Calculated properties

[SevenNet-0 (machine-learned potential)] NpIrSn in P-62m, Si dopant on a Sn site (SiSn), substitution level 1/9: substitution energy = -0.62 eV
[HSE06 hybrid DFT] Co2AlSi2 in P-3m1, Mn dopant on a Co site (MnCo), substitution level 1/12: density of states within about 0.4 eV of the Fermi level = 0.295 states/eV per atom
[optB86b-vdW] FeB-type HfSi in Pnma: density of states within about 0.2 eV of the Fermi level = 0.220 states/eV per atom
[SOGGA] Co4Ni5 in I4/mmm, (100) facet, 14.7 Å thin film: density of states within about 0.2 eV of the Fermi level = 1.185 states/eV per atom, spin polarisation near the Fermi level = -71.99 %, largest spin moment on one atom = 1.911 μB
[HSE06 hybrid DFT] MgCd5Se6 in R3, S dopant on a Se site (SSe) (site 2 of 4), substitution level 1/12 (remark: doubtful: it includes the strain energy of another functional's geometry): substitution energy = 0.02 eV
[MS2] Sn2GeS2Se4, freestanding sheet: electron affinity = 5.39 eV
[r2SCAN meta-GGA] MgSbSe2I in C2/m, (100) facet, 6.6 Å thin film: surface energy = 0.20 J/m2
[HSE06 hybrid DFT] KLi2F3 in I4/mmm, (100) surface, 7.5 Å film: electron affinity = 0.78 eV
[r2SCAN meta-GGA] La2AgCu3As4 in C222: lattice constant a = 6.245 Å, lattice constant b = 6.273 Å, lattice constant c = 9.868 Å
[r2SCAN meta-GGA] YFeF6, Co dopant on a Fe site (CoFe) in a sheet, dopant: Co, 25%: electron affinity = 7.30 eV
[HSE06 hybrid DFT] SbAsN2O2 in P1 (remark: doubtful: it includes the strain energy of another functional's geometry): energy of mixing from SbNO and AsNO in the Cc structure = -9.011 meV/atom
[r2SCAN meta-GGA] Co3Pd in P4/mmm, Ir substituting for Pd, 1 in 8: density of states within about 0.4 eV of the Fermi level = 0.817 states/eV per atom, spin polarisation near the Fermi level = -63.08 %, net spin moment of the cell = 48.12 μB, largest spin moment on one atom = 2.016 μB